{"formula": "lone Cu adatom on Cu(100) strained biaxially by +1.5%", "xc": "PBEsol", "remark": "the same calculation in r2SCAN+rVV10 missed its lab check on metal adatoms", "E_ads (vs. isolated atom, negative = bound) [eV]": -3.404}